Calculations on Ni3Ti(PO4)4 [Pm] with r2SCAN+U yield a J_s of 0.18 T and a spin polarization at the Fermi level of 100 %.
Calculations on Mg3Ga8Al3 [Immm] with r2SCAN yield an average Bader charge of Mg of 1.54 e, an average Bader charge of Ga of -0.77 e and an average Bader charge of Al of 0.52 e.
With r2SCAN+rVV10, we obtain for tetragonal La2CaAs2 [P4/mbm, #127] a mean imaginary part of the interband dielectric function from 800 to 2500 nm of 13.
With r2SCAN, we obtain for FeZr2S4 [Cm] a m_e* (DOS) of 2.7 mₑ, an effective conduction band density of states (300 K) of 1.1e+20 cm⁻³, an energy offset of the next same-spin conduction band of 0.03 eV, a hole effective mass of 1.1 mₑ, a density of states effective mass of holes of 1.7 mₑ and an effective valence band density of states (300 K) of 5.4e+19 cm⁻³.